Simulation summary

monoclinic Nb₂P₃ (C2/m, no. 12) | PET-OMat-S (machine-learned potential) | bulk elastic modulus 97 GPa